DFT results

Within DFT-r2SCAN, Li$_{2}$SnO$_{3}$ (space group Cmc2$_{1}$) is found to have a harmonic mean of the directional hole effective masses of 1.493 mₑ.